tetragonal As₄GaSr₄ (space group P4₂/nmc, no. 137) by r2SCAN+rVV10 => volume 28.9 Å³/atom
beta′-As₂Te₃ (space group P2₁/m, no. 11) by r2SCAN+rVV10 => elastic constant (C44) 16.7 GPa, elastic constant (C55) 18.3 GPa, elastic constant (C66) 33.4 GPa, elastic constant (C15) 11.1 GPa, elastic constant (C25) -8.0 GPa, elastic constant (C35) 1.4 GPa
orthorhombic SrY₈ (space group Fmmm, no. 69) by DFT (r2SCAN) => elastic constant (C44) 29.9 GPa, elastic constant (C55) 28.6 GPa, elastic constant (C66) 32.2 GPa
AlN₂Ti₃ MAX phase by DFT (r2SCAN) => mean Bader charge (Al) -0.83 e, mean Bader charge (Ti) 1.51 e, mean Bader charge (N) -1.84 e
orthorhombic C₇H₆NNaO₃S₂ (space group P2₁2₁2₁, no. 19) by r2SCAN+rVV10 => field gradient Vzz (Na) 0.71 ×10²¹ V/m², field gradient's asymmetry (Na) 0.35, quadrupole coupling size (Na) 1.79 MHz, highest NQR line (Na) 0.914 MHz, field gradient Vzz (N) 6.55 ×10²¹ V/m², field gradient's asymmetry (N) 0.33
monoclinic Br₄CoKRb (space group P2₁/m, no. 11) by r2SCAN+U+rVV10 => electrons per atom (filled shells, Br 4p) 5.7, band centre from the valence band top (filled shells, Br 4p) -1.30 eV
tetragonal MnPd₆W (space group P4/mmm, no. 123) by DFT (r2SCAN) => electrons per atom (filled shells, W 5d) 4.7, band centre from the Fermi level (filled shells, W 5d) -3.66 eV, electrons per atom (filled shells, Mn 3d) 5.4, band centre from the Fermi level (filled shells, Mn 3d) -3.31 eV, electrons per atom (filled shells, Pd 4d) 9.3, band centre from the Fermi level (filled shells, Pd 4d) -3.45 eV
orthorhombic Bi₆In₂Sr₅ (space group Pbam, no. 55) by r2SCAN+rVV10 => shear modulus 21.0 GPa, Young's modulus 51.9 GPa, Poisson ratio 0.24, density 6.94 g/cm³, hydrostatic bulk modulus 32.6 GPa, universal anisotropy index 0.08
hexagonal Pd₃Sn₂Y (space group P6₃/mmc, no. 194) by DFT (r2SCAN) => electrons per atom (filled shells, Y 4d) 2.0, band centre from the Fermi level (filled shells, Y 4d) -2.64 eV, electrons per atom (filled shells, Pd 4d) 9.3, band centre from the Fermi level (filled shells, Pd 4d) -3.45 eV, electrons per atom (filled shells, Sn 5s) 1.4, band centre from the Fermi level (filled shells, Sn 5s) -7.98 eV
monoclinic Cs₂InNa₃O₄ (space group P2₁/c, no. 14) by DFT (r2SCAN) => energy of formation -1.53 eV/atom
tetragonal Au₂ScY (space group P4/mmm, no. 123) by DFT (r2SCAN) => reflectance (450 nm) 28 %, reflectance (550 nm) 39 %, reflectance (633 nm) 52 %, reflectance (650 nm) 53 %
hexagonal AgCa₃In₃Sn₂ (space group P6̄2m, no. 189) by DFT (r2SCAN) => resistivity times mean free path along worst axis 41.5 ×10⁻¹⁶ Ω m²
trigonal AlBeH₆K (space group P312, no. 149) by DFT (r2SCAN) => calculated band gap 3.01 eV
tetragonal CuIr₂Ni (space group I4̄m2, no. 119) by DFT (r2SCAN) => nearest neighbours (Ir–Cu) 2.61 Å, nearest neighbours (Ni–Ir) 2.61 Å
trigonal CsI₆NpV (space group P312, no. 149) by r2SCAN+U+rVV10 shifted to the HSE06 gap => onset of direct absorption at 1 per μm 4.53 eV, calculated onset above band gap 1.03 eV, onset of direct absorption at 10 per μm 4.63 eV, direct absorption at 589 nm 0.00 per μm, efficiency of an ideal solar cell 0.5 μm thick by direct absorption 0.2 %
Sc4Rh3Ir (space group I4/mmm) by DFT (r2SCAN) => nearest neighbours (Sc–Ir) 2.78 Å, nearest neighbours (Sc–Rh) 2.78 Å
monoclinic GePd₂Si (space group P2₁/m, no. 11) by DFT (r2SCAN) => resistivity times mean free path along worst axis 19.0 ×10⁻¹⁶ Ω m²
tetragonal HfMg₂Pd₃ (space group P4/mmm, no. 123) by DFT (r2SCAN) => permittivity at 633 nm (ε1) -5.9, permittivity at 633 nm (ε2) 9.1
orthorhombic GaZn₅ (space group Amm2, no. 38) by DFT (r2SCAN) => bulk modulus 70 GPa
trigonal AgF₆IrNi (space group P3̄1c, no. 163) by r2SCAN+U => energy of formation -1.71 eV/atom
CuNiAlF6 (space group P-31c) by r2SCAN+U => volume 11.4 Å³/atom
La2Pt8B (space group Amm2) by DFT (r2SCAN) => width of hyperbolic range 0.00 eV, mean interband ε2 from 800 to 2500 nm 41
triclinic Ag₂BaGeSTe₃ (space group P1, no. 1) by r2SCAN+rVV10 shifted to the HSE06 gap => refractive index at long wavelengths 2.94, electronic permittivity 8.63, refractive index at 589 nm 3.45, birefringence at long wavelengths 0.224, birefringence at 589 nm 0.540, onset of direct absorption at 1 per μm 0.67 eV
cubic LaO₆Ra₂Sb (space group Fm3̄m, no. 225) by DFT (r2SCAN) => electron density of states mass 0.39 m_e, effective density of conduction states at 300 K 6e+18 per cm³, distance to the next conduction band 0.82 eV, hole mass 3.1 m_e, hole density of states mass 12 m_e, effective density of valence states at 300 K 1.1e+21 per cm³